Calculated properties

We ran ωB97M-V//r2SCAN+rVV10 with a CCSD(T) cluster correction on the ligand transfer F* + AlH(CH3)2 → H* + AlF(CH3)2, which hands H to a top Si atom (originally bonded to 3 O and 1 F) on amorphous SiO2 with 4.1 F per nm² (1.45 nm² cell) (remark: not checked against measurements; one patch of a glass that a learned potential made; the surface is metastable, as it has a lower form) and found that its E_ads of the reactant prior to reaction (more negative = stronger binding) is -0.70 eV, its reaction energy at infinite separation of both reactants and products is -0.50 eV, its E(adsorbed products) − E(separated reactants) is -0.72 eV and its energy of the desorbed gaseous product relative to its adsorbed state is 0.22 eV.